DFT results

BaMgNF in #129 was studied in HSE, where its calculated bandgap energy equals 3.54 eV.
Within evGW@r2SCAN, BaAg2SnS4 in I222 (-2.4% uniaxial strain along [010]) is found to have a calculated bandgap energy of 1.74 eV. In the lab, unstrained BaAg2SnS4 (orthorhombic, I222) shows a band gap of 1.77 eV (single crystal).
Zr3PtNi2Zn3 in P-62m was studied in HSE, where its calculated bandgap energy equals 0.00 eV.
Within HSE, Pt4Zn in #87 is found to have a calculated bandgap energy of 0.00 eV.